We ran HSE on AgZnF3 in R-3 and found that its calculated VBM–CBM gap is 3.36 eV. When CsSnVBr6 (cesium tin vanadium bromide) in No. 149 is calculated with HSE, the calculated VBM–CBM gap is 1.04 eV. We ran HSE on InBrCl2 in No. 2 and found that its calculated VBM–CBM gap is 4.36 eV. When Pb2MnV2O8(OH) in P21/m is calculated with HSE, the calculated VBM–CBM gap is 2.56 eV. We ran HSE on rhombohedral YOCl and found that its calculated VBM–CBM gap is 5.79 eV. When Sr2YAgS4 (strontium yttrium silver sulfide) in No. 10 is calculated with HSE, the calculated VBM–CBM gap is 1.89 eV. When La3MnGaS7 (lanthanum manganese gallium sulfide) in No. 173 is calculated with HSE, the calculated VBM–CBM gap is 3.04 eV. We ran HSE on FrAgS (francium silver sulfide) in No. 63 and found that its calculated VBM–CBM gap is 2.72 eV. When K3NdHo2S6 (potassium neodymium holmium sulfide) in No. 12 is calculated with HSE (remark: 4f levels left out), the calculated VBM–CBM gap is 3.19 eV. We ran HSE on AuCrSe2 in R-3m and found that its calculated VBM–CBM gap is 1.20 eV. We ran r2SCAN+rVV10 on Ba3GaAs3 (barium gallium arsenide) in No. 62 and found that its calculated VBM–CBM gap is 0.58 eV. We ran r²SCAN on ZrTaAl2 in Pnma and found that its calculated VBM–CBM gap is 0.00 eV. We ran HSE on Cm2Ta2O7Cl2 in C2/m and found that its calculated VBM–CBM gap is 4.48 eV. When NdSBr in No. 14 is calculated with HSE (remark: 4f levels left out), the calculated VBM–CBM gap is 3.50 eV. We ran r²SCAN on VFe14Co intermetallic in No. 65 and found that its calculated VBM–CBM gap is 0.00 eV. When C9H4S4 in C2/c is calculated with HSE, the calculated VBM–CBM gap is 2.71 eV. When Ba5In2Bi6 intermetallic in No. 55 is calculated with r2SCAN+rVV10, the calculated VBM–CBM gap is 0.00 eV. We ran HSE on K3Se2S in P-62m and found that its calculated VBM–CBM gap is 1.71 eV. We ran HSE on K2PbNb2O7 (potassium lead niobium oxide) in No. 139 and found that its calculated VBM–CBM gap is 2.67 eV. We ran HSE on Rb2Pm2HfSe6 (rubidium promethium hafnium selenide) in No. 12 (remark: 4f levels left out) and found that its calculated VBM–CBM gap is 2.38 eV. When Eu2CuN2 (europium copper nitride) in No. 139 is calculated with HSE, the calculated VBM–CBM gap is 0.00 eV. We ran r²SCAN on Nb2NiRh in P4/mmm and found that its calculated VBM–CBM gap is 0.00 eV. Experimentally, TaSe2 (phase not stated) has a band gap of 0 eV (a metal, no gap). When TaSe2 in Pm is calculated with HSE, the calculated VBM–CBM gap is 0.49 eV. In the lab, Cr2S3 (phase not stated) shows a band gap of 0.9 eV. We ran HSE on Cr2S3 (chromium sulfide) in No. 166 and found that its calculated VBM–CBM gap is 2.12 eV.